Simulation summary

| Crystal | Case | Method | Remark | Peak cross-section of the O K-edge absorption (1st of 2 peaks) [Mb] | Peak cross-section of the O K-edge absorption (2nd of 2 peaks) [Mb] |
|---|---|---|---|---|---|
| amorphous InGaZnO4 of low density (5.53 g/cm³) | O atom (neighbours Zn at 1.88 Å (which has 3 O), Ga at 1.89 Å (4 O), Zn at 2.07 Å (4 O), Zn at 2.09 Å (4 O); 2.21 Å from the defect) at an O vacancy (charge +2; the missing O was bonded to 2 Ga and 3 Zn; nearest metals Zn at 2.1 Å, Ga at 2.2 Å, Zn at 2.4 Å, Zn at 2.4 Å and Ga at 2.8 Å), 1 eV broadening, energy scale calibrated to ZnO's measured peak | r2SCAN with a full core hole | not checked against measurements; a learned potential made the glass; includes a lasting rearrangement of the glass | 1.52 | 0.44 |